Calculated properties

Task: estimate the r2SCAN+rVV10//rev-vdW-DF2 result for the reaction CH2C* + O* → CHC* + OH* on Ir(211) (remark: the same calculation in rev-vdW-DF2 missed its lab check; a lower path, on which other bonds change too, may exist).
Answer: E_act vs. separately adsorbed reactants 1.71 eV

Q: What does RPBE//rev-vdW-DF2 give for the CH3C(CH2)N* + O* → CH3C(CH)N* + OH* step on the (110) surface of Mo?
A: The E_act vs. separately adsorbed reactants is 1.32 eV.

Task: estimate the optB88-vdW//rev-vdW-DF2 result for the reaction WBr* + H* → W* + HBr* on W(110) (remark: the same calculation in rev-vdW-DF2 missed its lab check; a lower minimum lies just before the saddle).
Answer: E_act vs. separately adsorbed reactants 2.56 eV

Task: estimate the RPBE//rev-vdW-DF2 result for the CHCHC(O)CHCCHC* + O* → CCHC(O)CHCCHC* + OH* step on the (0001) surface of Ru.
Answer: E_act vs. separately adsorbed reactants 1.44 eV

Q: What does RPBE//rev-vdW-DF2 give for the reaction C2H2* + O* → CHC* + OH* on Ni(111)?
A: The E_act vs. separately adsorbed reactants is 1.60 eV.

Task: estimate the RPBE//rev-vdW-DF2 result for the reaction Rh(EtCp)* + H* → Rh* + EtCpH* on Rh(211) (EtCpH: 1-ethylcyclopentadiene) (remark: the saddle is only one stage's, and another may be higher; DFT didn't follow the whole path; the saddle is mainly another motion than the bond's breaking).
Answer: E_act vs. separately adsorbed reactants 1.12 eV

Q: What does RPBE//rev-vdW-DF2 give for the reaction hfac* + O* → CF3C(O)CC(CF3)O* + OH* on Cu(111) (hfac: hexafluoroacetylacetonate)?
A: The E_act vs. separately adsorbed reactants is 0.87 eV.

Task: estimate the optB88-vdW//rev-vdW-DF2 result for Al(C2H5)* + H* -> Al* + C2H6* on Al3Sc(111) (Al/Sc termination) (remark: the same calculation in rev-vdW-DF2 missed its lab check).
Answer: E_act vs. separately adsorbed reactants 1.99 eV